Crystal, Space group, System, Theory, Remark, Result
TiOF, P4/mmm, -, DFT (r2SCAN), the magnetic order is undecided, maximum on-site magnetic moment 0.22 μ_B; μ_0M_s 0.00 T; magnitude of the spin polarization at the Fermi level 0.00 %; E(lowest non-FM order) − E(FM) -2 meV per magnetic atom
NdTlSe2, R-3m, (0001) facet, r2SCAN+rVV10, 4f levels left out, valence band maximum below the vacuum level 4.35 eV
r-BS, R-3m, -, "Meep, on r2SCAN+rVV10 with the gap of HSE06", -, flat-lens zone efficiency at λ = 633 nm 56 %
AlInZnO4, Cmcm, -, DFT (r2SCAN), -, cell volume per atom 11.5 Å3/atom
Al18ScN17, P3m1, -, DFT (r2SCAN), -, reflectance difference between polarizations at 555 nm 14 points
ZrCl2, P6_3/mmc, -, DFT (r2SCAN), -, computed Kane energy at the minimum direct band gap 0.04 eV; computed absorption onset offset E_onset − E_g 0.60 eV
Zn3Tl2Se4, P2/c, -, DFT (r2SCAN), -, volumetric mass density 6.62 g/cm^3; cohesive energy (E_coh) 2.75 eV/atom
Cu3CaO4, Pm-3n, -, Boltzmann equation in r2SCAN+U, without scattering by spins, "κ_L,max/κ_L,min at 300 K from the r²SCAN+U phonon BTE 1.00; κ_lat along the lowest-conductivity axis (T = 300 K, BTE, r²SCAN+U) 17.40 W/m·K; average lattice thermal conductivity at 300 K (r2SCAN+U) 17.4 W/m·K"